Calculated properties

Crystal  Symmetry  Case  expt.  Method  Remark  Result
PbBi2Se4  R-3m  wavelength: 1000, thickness: 2500, diameter: 13, bias: 5, gap: HSE06, bands: semilocal  -  a photodiode's simulation (drift-diffusion, with HSE06's gap and AMSET on r2SCAN's bands)  -  photodiode 3 dB bandwidth 10.83 GHz; quantum efficiency at a wavelength of 1000 nm 100 %; bandwidth-efficiency product 10.83 GHz; photodiode saturation current density 3570.5 A/cm²
Ga4GeSb2Te  I-42m  -  -  HSE06 with spin-orbit coupling where it matters, over all directions  -  CBM effective mass 0.14 m0
Li2SnSiS4  I-42m  -  -  r2SCANh  -  volume per atom 19.8 Å³/atom
ordered Bi2Te1.5S1.5  R3m  -  -  vdW-DF-cx  -  crystallographic density Dx 7.40 g/cm³; decomposition energy ΔEd (compound minus competing phases) 12 meV/atom
Cu2BeSnS4(123) surface  I-4  -  -  r2SCAN+rVV10  may be polar  surface energy per unit area 0.74 J m-2
Ag2CdSiS4  Pc  -  -  DD-r2SCANH with spin-orbit coupling  -  lowest direct band-to-band transition energy minus band gap in DD-r2SCANH 0.06 eV
CuGa3P2Se2(001) surface  P-4m2  -  -  r2SCAN+rVV10  -  surface energy per unit area 0.52 J m-2
HgBeSi2N4  I-4  -  -  HSE06  -  calculated band gap 3.25 eV
Mg30MnCrO32  P4/mmm  -  -  Boltzmann equation in r2SCAN+U  without scattering by spins  lattice thermal conductivity anisotropy κ_max/κ_min at 300 K (r2SCAN+U, BTE) 1.12; r2SCAN+U BTE phonon thermal conductivity κph in the direction of poorest heat conduction at 300 K 21.68 W/mK; mean phonon thermal conductivity κph at 300 K calculated using r2SCAN with a Hubbard U correction 23.41 W/mK
CrUO4 (chromium monouranate)  Pbcn  -  -  r2SCAN+U  -  shear modulus 74 GPa; elastic modulus 196 GPa
Ti3O4  I4/mmm  -  -  r²SCAN  -  shear modulus 121 GPa; elastic modulus 310 GPa
BiScO4  P2/c  gap: HSE06, wavelength: 365, pitch: 164, height: 292  -  an index that was given by hand  with an index that was given by hand  zone efficiency of a planar lens at 365 nm 36.5 %; refractive index n of the film at 365 nm 2.75; extinction coefficient κ of the film at a wavelength of 365 nm 0.22
ReAl12  Im-3  -  -  r²SCAN  -  volume per atom 16.1 Å³/atom
Ca3Ga4O9  Cmm2  -  -  HSE06  -  calculated band gap 4.43 eV
BaGe5  Imma  -  -  r²SCAN  -  magnetic moment 0.00 Bohr magnetons per atom
Sr5Nb4O15  P-3m1  -  Sr5Nb4O15 (phase not stated): density = 5.49 g/cm³ (from XRD lattice parameters)  r²SCAN  -  crystallographic density Dx 5.45 g/cm³; decomposition energy ΔEd (compound minus competing phases) 15 meV/atom; cohesive energy Ec 6.42 eV atom⁻¹